DFT results

Calculations on Sr3Y8GeF32 (No. 6) with r2SCAN0 yield a density of 4.73 g/cm³ and an energy above competing phases of 50 meV/atom.
With r2SCAN meta-GGA, we obtain for Mg15MnSe16 (Im-3m) a density of 4.26 g/cm³ and an energy above competing phases of 13 meV/atom.
With r2SCAN meta-GGA, we obtain for TiTa2O6 (No. 136) a density of 8.06 g/cm³, an energy above competing phases of 24 meV/atom, a cohesive energy of 7.23 eV/atom and a states at Fermi level of 0.07 per eV per atom.
Calculations on Ti2ReNi2Ga (No. 63) with r2SCAN meta-GGA yield a density of 9.37 g/cm³, an energy above competing phases of 182 meV/atom, a cohesive energy of 5.19 eV/atom and a states at Fermi level of 0.89 per eV per atom.